Computed values

At the HSE03 level, Mg4Sb2N (space group I4/mmm) (on the lattice of Mg4Bi2N) shows a DOS near E_F (about ±0.2 eV) of 0.342 states/eV per atom.
According to DFT-PBEsol, monoclinic WTiSn2Se8 (space group C2/m) (+0.5% equibiaxial strain in (001)) has an energy relative to the unstrained structure of 0.198 meV/atom and a mean in-plane normal stress in the tension-positive convention of 0.296 GPa.
At the DFT (LDA) level, cubic Ti3ZrO (space group Pm-3m) shows a mean atomic volume of 14 Å^3/atom.
According to DFT-PBEsol, Ti5Mo4Co (space group P4/mmm) has a formation energy per atom of -0.1 eV per atom.